First-principles data

At the r2SCAN with a full core hole level, an O atom (of a hydroxyl; neighbours Ga at 1.88 Å (which has 4 O), In at 2.18 Å (5 O); H at 0.988 Å; 0.99 Å from the defect) at interstitial H (charge +1; as a hydroxyl; nearest metals Ga at 2.3 Å, In at 2.8 Å, In at 2.9 Å, In at 3.2 Å and In at 3.3 Å) in low-density a-InGaZnO4 model with ρ = 5.53 g·cm⁻³ (1 eV broadening, energy scale calibrated to ZnO's measured peak) (remark: such values missed their lab check; a learned potential made the glass) shows an onset of the O K-edge absorption (where the cross-section reaches 0.25 Mb) of 533.37 eV, a centroid of the O K-edge absorption (over 528 to 548 eV) of 539.53 eV, a peak energy of the O K-edge absorption (1st of 4 peaks) of 535.7 eV, a peak energy of the O K-edge absorption (2nd of 4 peaks) of 537.4 eV, a peak energy of the O K-edge absorption (3rd of 4 peaks) of 538.8 eV and a peak energy of the O K-edge absorption (4th of 4 peaks) of 541.1 eV.